First-principles data

[MVS] Ag5Sn [R32]: density of electronic states g(E) within roughly 0.2 eV on either side of the Fermi level = 0.279 states/eV per atom
[SCAN] BiCuO4 [Cmmm], +1% biaxial strain in the (001) plane: density of electronic states g(E) within roughly 0.2 eV on either side of the Fermi level = 0.375 states/eV per atom
[r2SCAN meta-GGA] LiSnP [R-3m]: density of electronic states g(E) within roughly 0.2 eV on either side of the Fermi level = 0.071 states/eV per atom
[WC] CaAgZnSi2 [I-4m2, tetragonal], +3% biaxial strain in the (001) plane: density of electronic states g(E) within roughly 0.2 eV on either side of the Fermi level = 0.233 states/eV per atom
[r2SCAN meta-GGA] SrMgZnGa2 [I-4m2, tetragonal], +1.5% biaxial strain in the (110) plane, other dimensions held: density of electronic states g(E) within roughly 0.2 eV on either side of the Fermi level = 0.413 states/eV per atom, ΔE vs. the undeformed cell = 3.608 meV atom⁻¹, mean biaxial stress (tension positive) = 1.707 GPa
[N12] WPt3 [Pm-3m]: density of electronic states g(E) within roughly 0.2 eV on either side of the Fermi level = 1.644 states/eV per atom, mean Fermi velocity ⟨vF⟩ = 2.800 10⁵ m/s
[WC] ordered CdSe0.5Te0.5 [Pmmn, orthorhombic]: density of electronic states g(E) within roughly 0.2 eV on either side of the Fermi level = 0.103 states/eV per atom
[DFT (PBEsol)] MnRhPtIn [F-43m, cubic]: density of electronic states g(E) within roughly 0.2 eV on either side of the Fermi level = 0.578 states/eV per atom, mean Fermi velocity ⟨vF⟩ = 4.473 10⁵ m/s, spin polarization around the Fermi energy = -22.03 %, max. atomic spin moment ms = 3.861 Bohr magnetons
[HSE06 hybrid DFT] NiCuSn4 [P4/mmm], +3.6% shear strain between [110] and [001]: density of electronic states g(E) within roughly 0.2 eV on either side of the Fermi level = 0.350 states/eV per atom, shearing stress (τ) = 0.735 GPa
[DFT (PBEsol)] Ca2AuPd [P4/mmm]: density of electronic states g(E) within roughly 0.2 eV on either side of the Fermi level = 0.450 states/eV per atom, mean Fermi velocity ⟨vF⟩ = 6.688 10⁵ m/s, G_Hill = 26.59 GPa, VRH Young's modulus = 69.53 GPa, elastic constant C11 = 97.13 GPa, elastic constant C12 = 36.05 GPa
[r2SCAN meta-GGA] La2InCuSi2 [P-6m2, hexagonal]: density of electronic states g(E) within roughly 0.2 eV on either side of the Fermi level = 0.559 states/eV per atom, orientationally averaged unscreened plasma frequency = 3.169 eV, ħω_p,ab = 3.808 eV, ρ × λ (directional average) = 21.44 10⁻¹⁶ Ω m², in-plane ρ0 × λ (⊥ c) = 15.29 10⁻¹⁶ Ω m²
[AM05] CaLaZn4 [F-43m]: density of electronic states g(E) within roughly 0.2 eV on either side of the Fermi level = 0.495 states/eV per atom